First-principles data

When the reaction N-H* + TiCl4 → N-TiCl3* + HCl at a full inhibitor layer of acetylacetone (enol) (bound by Hacac + NH2* → C5H7O2* + NH3; 3.4 per nm²), less one molecule per cell, on amorphous Si₃N₄ surface with 4.3 NH₂ nm⁻² and 4.3 NH nm⁻² (1.16 nm² supercell) is calculated with HSE06-D3(BJ)//r2SCAN+rVV10 (remark: not checked against measurements; its edge-sharing tetrahedra may be unusually reactive; one patch of a glass that a learned potential made; the slab has a lower form), the E_TS − E(separated reactants) is 0.93 eV, the activation barrier relative to the adsorbed state is 2.02 eV, the reaction energy from the separated reactants to the adsorbed products is 0.81 eV and the reaction energy to the fully separated products, referenced to the separated reactants is 0.51 eV.
We ran ωB97M-V//ωB97X-D3(BJ) on the EI fragmentation SnCl₂(OH) + e⁻ → [OH]⁺ + SnCl₂ + 2e⁻ (gas phase) (remark: not checked against measurements) and found that its minimum energy thermochemically required for the reaction at 0 K is 14.81 eV.
We ran HSE06 on r2SCAN geometries on an In atom (neighbours O at 2.02, 2.15, 2.15, 2.23 and 2.37 Å; nearest metal Zn at 2.96 Å; 2.27 Å from the defect) at an O vacancy holding one H (charge 0; as H on metal; the missing O was bonded to 1 In, 1 Ga and 2 Zn; nearest metals In at 1.7 Å, In at 2.2 Å, In at 2.3 Å, Zn at 2.9 Å and Ga at 3.4 Å) in amorphous indium gallium zinc oxide with an atomic ratio of In:Ga:Zn = 4:2:3 (remark: a learned potential made the glass; this form is never the stable one in HSE06) and found that its site-projected s spin magnetisation (PAW sphere) is 0.022 electrons, its p component of the local spin magnetization in the PAW sphere is 0.029 electrons and its d-orbital spin population in the atom's PAW sphere is 0.010 electrons.
We ran harmonic transition-state theory on RPBE//rev-vdW-DF2 on MoO(OH)Cl* decomposition to MoO(OH)* + Cl* over Mo/N-terminated β-Mo₂N(001) and found that its log₁₀ of the forward rate constant k_f (s⁻¹) at 200 °C is 11.1, its log₁₀ of the forward rate constant k_f (s⁻¹) at 300 °C is 11.3, its log₁₀ of the forward rate constant k_f (s⁻¹) at 400 °C is 11.5 and its log₁₀(k_−1/s⁻¹), reverse step, per site with θ = 1 for each reacting adsorbate, T = 300 °C is 9.1.
When the bcc Mo(110) / Ti-terminated C49 TiSi2(010) junction (listed bottom to top, 9:5 surface-cell match, strain ≤ 1.5%, close-packed rows parallel) is calculated with r2SCAN + Landauer transport (remark: this method missed its lab check on sharp joins of pure metals; an idealized interface; may not be converged), the Sharvin-corrected specific resistance is 7.82 fΩ m², the electron reflection coefficient R (mean), bottom Mo side incidence is 91.8 %, the R̄ (incident from the upper TiSi₂) is 56.8 % and the area-normalised Landauer conductance, G/A is 0.09499 ×10¹⁵ S/m².
We ran DFT-r2SCAN on interstitial hydrogen in amorphous indium gallium zinc oxide (In:Ga:Zn = 1:1:2) (q = -1, hydroxyl site: O coordinated by Ga (1.90 Å), In (2.22 Å), In (2.47 Å), next O 1.48 Å away from H) (remark: a learned potential made the glass; this method's wavenumbers just missed their lab check) and found that its ν_O-H (harmonic) is 2334 1/cm, its interatomic distance of the O–H bond is 1.038 Å and its QTAIM charge of H is 0.63 e.
We ran DFT-r2SCAN on an In atom (bonded to 6 O; 2.91 Å from the defect) at interstitial H (charge +1; as a hydroxyl; nearest metals In at 2.5 Å, In at 2.6 Å, In at 2.8 Å, In at 2.9 Å and In at 2.9 Å) in amorphous In-Ga oxide (In:Ga = 3:1) (remark: not checked against measurements; a learned potential made the glass; without the cell's charged background, about 0.2 eV higher per unit of positive charge; with the core hole its sign may differ) and found that its initial-state In 1s core-level binding energy shift relative to the In average in the defect-free film is -0.09 eV and its defect-induced initial-state shift in the In 1s binding energy of the same atom is 0.40 eV.
We ran r2SCAN+rVV10 on initially bare Ru(0001), after adsorbing 1.3 N per nm² (0.76 nm² cell) and found that its mean Bader charge (added N bonded to 3 Ru, in an hcp hollow) is -0.92 e and its mean N-Ru bond length (added N bonded to 3 Ru, in an hcp hollow) is 1.912 Å.
When HF adsorbed on GaN(10-10), with one NH2 on each top Ga and one H on each top N (coverage 1.01 per nm², intact) is calculated with r2SCAN+rVV10 (remark: at best metastable, as a reacted form is lower in r2SCAN+rVV10), the Bader net charge on the adsorbed molecule or its fragments is -0.13 e and the E_vac(after adsorption) − E_vac(before adsorption) is 0.53 eV.
When the reaction O-H* + HfCl4 → O-HfCl3* + HCl on 4H-SiC(0001) with each outermost Si atom capped by a single OH (0.98 nm² supercell) is calculated with r2SCAN+rVV10 (remark: not checked against measurements; on the hexagonally stacked one of this polytype's two terraces), the reaction energy from the separated reactants to the adsorbed products is -1.43 eV, the reaction energy to the fully separated products, referenced to the separated reactants is -1.04 eV and the desorption energy of the gaseous by-product is 0.39 eV.
When a Ga atom (bonded to 5 O at 1.83 to 2.26 Å) in a-Ga₂O₃ (no defects, quench #4) is calculated with DFT-r2SCAN (remark: such values missed their lab check; a learned potential made the glass), the ⁷¹Ga quadrupolar coupling constant C_Q is -17.6 MHz and the EFG asymmetry parameter η is 0.83.
When the reaction aniline → NHPh* + H* (by N-H scission, with the H going to the surface's N) on bare TiN(100) (1.16 nm² cell, gas at 10 Pa) is calculated with transition-state theory on optB88-vdW//r2SCAN+rVV10 (remark: r2SCAN+rVV10 missed its lab check on sticking probabilities; the product can fall back, so it assumes a further step that takes 1 s; with estimated vibrations), the log10 of net reaction events per site per second at 150 °C, disregarding competing reactions is -8.0, the log10 of net reaction events per site per second at 250 °C, disregarding competing reactions is -8.2, the log10 of net reaction events per site per second at 350 °C, disregarding competing reactions is -9.1 and the log10 of net reaction events per site per second at 450 °C, disregarding competing reactions is -9.7.
When an O atom (bonded to 2 Hf at 2.02 to 2.04 Å and 1 La at 2.45 Å; bonded to the added La; 4.9 Å into the monoclinic HfO2(001) from the electrode's outer plane) at La on Hf's site (2.8 Å into the monoclinic HfO2(001) from the electrode's outer plane) in a stack of metal-insulator-metal stack (monoclinic HfO₂(001), Ti₃AlC(001) electrodes) is calculated with PBEsol ΔSCF on r2SCAN geometries (remark: atoms' shifts narrowly missed their lab check; one small model of the interface; the stack's own moments are left out; the shift's zero is unsure by a few tenths of an eV), the O 1s binding energy minus its mean over atoms 3 to 5.5 Å from the metal in monoclinic HfO₂(001) without the defect is -0.61 eV, the O 1s ΔBE, initial-state part (ref. mean line 3–5.5 Å from the metal in defect-free m-HfO₂(001)) is -0.60 eV and the final-state relaxation contribution to the O 1s binding energy shift relative to the average for atoms 3 to 5.5 Å from the metal in pristine monoclinic HfO₂(001) is -0.01 eV.
We ran a collision-limit estimate on ωB97M-V//PBE0-D3(BJ) on the gas-phase reaction Pb(OH)2 → Pb(OH) + OH (remark: not checked against measurements) and found that its log10 k_∞ (s⁻¹), upper bound, 200 °C is -18.6, its log10 k_∞ (s⁻¹), upper bound, 300 °C is -12.3 and its log10 k_∞ (s⁻¹), upper bound, 400 °C is -7.9.
We ran rev-vdW-DF2 on r2SCAN+rVV10 geometries on single Cu atom on freestanding GaSe monolayer with one Se vacancy in the top Se layer (remark: not checked against measurements; a trap on the path costs more to leave; from below, a trap on the path costs more to leave; leaving the opening costs more) and found that its activation energy for passing through the sheet from above, starting from the landing site is 1.14 eV and its activation energy for passing through the sheet from below, starting from the landing site is 0.07 eV.
We ran r2SCAN with HSE06 band edges on a Ru(Zr) center in tetragonal O₂Zr (space group #137) (at the chemical-potential limit giving the lowest formation energy, Δμ(Ru) = 0 eV, Δμ(Zr) = -7.57 eV (elemental references)) (remark: not checked against measurements) and found that its formation energy at the VBM for charge state -2 is 9.41 eV, its formation energy at the VBM for charge state -3 is 13.70 eV, its formation energy at the VBM for charge state -4 is 17.55 eV and its defect formation energy E^f for a mid-gap Fermi level is 1.68 eV.